Q: What does PET-OMat-S+D3(BJ) (machine-learned potential) give for AgCuIn₂Te₄ (space group I4̄) (remark: without LO-TO splitting)?
A: The highest phonon wavenumber at q = 0 (without LO–TO splitting) is 173 1/cm.

Q: What does PET-MAD-S 1.6 (machine-learned potential) give for AgCu2I4 (space group P-42m) (+2.4% biaxial strain in the (001) plane, other dimensions held) (remark: without LO-TO splitting)?
A: The highest phonon wavenumber at q = 0 (without LO–TO splitting) is 148 1/cm.

Task: estimate the DFT (r2SCAN) result for YCo3B2 (space group P6/mmm) (at 10 GPa).
Answer: theoretical energy band gap 0.00 eV
In experiments on YCo3B2 (P6/mmm) at ambient pressure, the band gap is 0 eV (a metal, no gap).

Q: What does DFT-PBEsol give for Cs₂Rb₂Au₂HCl (space group P2/m)?
A: The volume is 38.2 Å³/atom.

Q: What does DFT-PBEsol give for In₃Ga₂As₂P₃ (space group R3m) (remark: doubtful)?
A: The c-axis lattice thermal conductivity at room temperature is 11.39 W m-1 K-1.

Q: What does DFT-PBEsol give for RbPS₂ (space group Cc)?
A: The formation energy is -0.67 eV atom⁻¹.

Q: What does SevenNet-0 (machine-learned potential) give for ScInW₂N₆ (space group Pm) (-1% biaxial strain in the (100) plane)?
A: The volume is 14.2 Å³/atom.

Q: What does DFT-PBEsol give for NaNbF₆ (space group Fm3̄m)?
A: The formation energy is -3.15 eV atom⁻¹.

Task: estimate the AM05 result for In₄NP₂As (space group P4̄m2).
Answer: volume 23.2 Å³/atom

Q: What does DFT-PBEsol give for SiSn (space group P-4m2) (remark: without LO-TO splitting)?
A: The highest phonon wavenumber at q = 0 (without LO–TO splitting) is 397 1/cm.

Q: What does DFT (r2SCAN) give for CdGa₄Sb₄S (space group R3m)?
A: The hole effective mass (harmonic mean over directions) is 0.078 mₑ.

Q: What does hybrid DFT (HSE06) give for AuCd₂AlS₄ (space group I4̄2m) (remark: doubtful)?
A: The hole effective mass (harmonic mean over directions) is 0.889 mₑ.